Calculated properties

PET-MAD, on structures that it relaxed and DFT didn't gives the (010) surface of MgIrO4 (Cmmm) (remark: on (010), next to O) an energy of H2O's fragments side by side by a learned potential, which relaxed the structures of 0.24 eV.
PET-MAD, on structures that it relaxed and DFT didn't predicts that the (0 0 1) surface plane of HfTa2N (P4/nmm) (remark: on (001), O next to Hf, H to N) has an energy of H2O's fragments side by side by a learned potential, which relaxed the structures of -0.93 eV.
PET-MAD, on structures that it relaxed and DFT didn't predicts that the (0 0 1) surface plane of Hf4N5 (I4/m) (remark: on (001), O next to Hf, H to N) has an energy of H2O's fragments side by side by a learned potential, which relaxed the structures of -1.40 eV.
PET-MAD, on structures that it relaxed and DFT didn't gives the (1 1 0) surface plane of pyrochlore gadolinium hafnate (remark: on (110), O next to Gd, H to O) an energy of H2O's fragments side by side by a learned potential, which relaxed the structures of -1.09 eV.
PET-MAD, on structures that it relaxed and DFT didn't predicts that the (1 3 1) surface plane of TaFeB3 (Cmcm) (remark: on (131), O next to Ta, H to B and Fe) has an energy of H2O's fragments side by side by a learned potential, which relaxed the structures of -0.91 eV.